amorphous In-Ga mixed oxide with a molar In-to-Ga ratio of 1:2, O atom (bonded to 2 Ga; to 1 In and 2 Ga without the defect; 1.75 Å from the defect) at interstitial H (charge -1; as a hydroxyl; nearest metals In at 2.6 Å, In at 2.8 Å, Ga at 2.9 Å, Ga at 3.0 Å and Ga at 3.4 Å) | HSE06 on r2SCAN geometries (remark: such values missed their lab check; a learned potential made the glass; metals trap two of the electrons, and in HSE06 such forms are almost never as stable as charge +1) | C_Q (e²qQ/h) of ¹⁷O: 4.38 MHz